Computed values

r2SCAN+rVV10 gives a surface Ga atom (bonded to 4 O, and to O of the adsorbate; 1.1 Å below the adsorbate-free surface's top heavy atom) beside the adsorbed product of the step O-WF5* + H2O → O-WF4(OH)* + HF (earlier: WF6 binds at O-H and loses F as HF) on amorphous InGaZnO4 bearing 6.9 OH groups per square nanometer (surface concentration Γ = 0.86 nm⁻²) (remark: one small patch, and a learned potential made the glass; the surface is metastable, as it has a lower form; the product may have lower forms) a minimum Ga–O bond length of 1.84 Å, a maximum bond distance r_max(Ga–O) of 2.00 Å and a gallium–oxygen bond distance to the adsorbate of 1.93 Å.